When monoclinic Sr₂Ag₄Ga₂SnSi in C2 is calculated with DFT-HSE06 (remark: doubtful: the cell and its end members may not have kept one structure), the energy of mixing from SrAg2GaSn and SrAg2GaSi in the Imm2 structure is -3.262 meV/atom.
We ran DFT-r2SCAN on Mg5ZnO6 in P4/mmm and found that its mean lattice thermal conductivity at 300 K is 22.54 W/(m K), its lattice thermal conductivity across the c axis at 300 K is 25.92 W/(m K), its lattice thermal conductivity along the c axis at 300 K is 15.79 W/(m K) and its mean lattice thermal conductivity at 300 K with a single isotope of each element is 23.67 W/(m K).